Q: What does DFT-PBEsol give for LiRh2Si2 (#127) (face: (2 1 1), rich: Si)?
A: The surface energy of the lowest termination of (211) at the Si-rich limit is 1.30 J/m².

Q: What does DFT-r2SCAN give for the Ho2RuIr3 (10-11) surface (#194)?
A: The work function is 3.45 eV.

Task: estimate the DFT-HSE06 result for Cs2CaF4 (#139).
Answer: calculated least direct gap 8.35 eV

Q: What does r²SCAN+D4 give for Y6C2N (#12)?
A: The volume is 22.2 Å³ per atom.